{"compound": "gaseous GeH2(GeH3)", "system": "name: (germyl)dihydridogermanium", "method": "binary-encounter-Bethe (BEB) theory on Hartree-Fock orbitals with an ωB97M-V threshold", "remark": "not checked against measurements", "total cross section for ionization by electron impact at 70 eV [Å²]": 9.14, "total cross section for ionization by electron impact at 100 eV [Å²]": 8.34, "total cross section for ionization by electron impact at 200 eV [Å²]": 6.02, "total cross section for ionization by electron impact at 500 eV [Å²]": 3.28, "total cross section for ionization by electron impact at 1000 eV [Å²]": 1.93}
{"compound": "gaseous InHI2", "system": "name: hydridodiiodoindium", "method": "binary-encounter-Bethe (BEB) theory on Hartree-Fock orbitals with an ωB97M-V threshold", "remark": "not checked against measurements", "total cross section for ionization by electron impact at 70 eV [Å²]": 14.3, "total cross section for ionization by electron impact at 100 eV [Å²]": 13.3, "total cross section for ionization by electron impact at 200 eV [Å²]": 9.93, "total cross section for ionization by electron impact at 500 eV [Å²]": 5.67, "total cross section for ionization by electron impact at 1000 eV [Å²]": 3.42}
{"compound": "gaseous ReO(OH)", "system": "name: hydroxooxorhenium", "method": "binary-encounter-Bethe (BEB) theory on Hartree-Fock orbitals with an ωB97M-V threshold", "remark": "not checked against measurements; Hartree-Fock's electronic state may differ from DFT's", "total cross section for ionization by electron impact at 70 eV [Å²]": 7.87, "total cross section for ionization by electron impact at 100 eV [Å²]": 7.89, "total cross section for ionization by electron impact at 200 eV [Å²]": 6.61, "total cross section for ionization by electron impact at 500 eV [Å²]": 4.08, "total cross section for ionization by electron impact at 1000 eV [Å²]": 2.52}
{"compound": "gaseous VOBr", "system": "name: bromooxovanadium", "method": "binary-encounter-Bethe (BEB) theory on Hartree-Fock orbitals with an ωB97M-V threshold", "remark": "not checked against measurements; Hartree-Fock's electronic state may differ from DFT's", "total cross section for ionization by electron impact at 70 eV [Å²]": 8.60, "total cross section for ionization by electron impact at 100 eV [Å²]": 8.38, "total cross section for ionization by electron impact at 200 eV [Å²]": 6.77, "total cross section for ionization by electron impact at 500 eV [Å²]": 4.08, "total cross section for ionization by electron impact at 1000 eV [Å²]": 2.51}
{"compound": "gaseous SiMeF", "system": "name: fluoro(methyl)silicon", "method": "binary-encounter-Bethe (BEB) theory on Hartree-Fock orbitals with an ωB97M-V threshold", "remark": "not checked against measurements", "total cross section for ionization by electron impact at 70 eV [Å²]": 6.97, "total cross section for ionization by electron impact at 100 eV [Å²]": 6.79, "total cross section for ionization by electron impact at 200 eV [Å²]": 5.43, "total cross section for ionization by electron impact at 500 eV [Å²]": 3.23, "total cross section for ionization by electron impact at 1000 eV [Å²]": 1.97}
{"compound": "gaseous Si(OH)2", "system": "name: dihydroxosilicon", "method": "binary-encounter-Bethe (BEB) theory on Hartree-Fock orbitals with an ωB97M-V threshold", "remark": "not checked against measurements", "total cross section for ionization by electron impact at 70 eV [Å²]": 6.32, "total cross section for ionization by electron impact at 100 eV [Å²]": 6.28, "total cross section for ionization by electron impact at 200 eV [Å²]": 5.15, "total cross section for ionization by electron impact at 500 eV [Å²]": 3.12, "total cross section for ionization by electron impact at 1000 eV [Å²]": 1.91}
{"compound": "gaseous ZrCl3(SMe)", "system": "name: trichloro(methanethiolato)zirconium", "method": "binary-encounter-Bethe (BEB) theory on Hartree-Fock orbitals with an ωB97M-V threshold", "remark": "not checked against measurements; Hartree-Fock's electronic state may differ from DFT's", "total cross section for ionization by electron impact at 70 eV [Å²]": 18.6, "total cross section for ionization by electron impact at 100 eV [Å²]": 17.9, "total cross section for ionization by electron impact at 200 eV [Å²]": 13.9, "total cross section for ionization by electron impact at 500 eV [Å²]": 8.04, "total cross section for ionization by electron impact at 1000 eV [Å²]": 4.84}
{"compound": "gaseous SnOBr2", "system": "name: dibromooxotin", "method": "binary-encounter-Bethe (BEB) theory on Hartree-Fock orbitals with an ωB97M-V threshold", "remark": "not checked against measurements", "total cross section for ionization by electron impact at 70 eV [Å²]": 12.1, "total cross section for ionization by electron impact at 100 eV [Å²]": 11.6, "total cross section for ionization by electron impact at 200 eV [Å²]": 8.94, "total cross section for ionization by electron impact at 500 eV [Å²]": 5.13, "total cross section for ionization by electron impact at 1000 eV [Å²]": 3.08}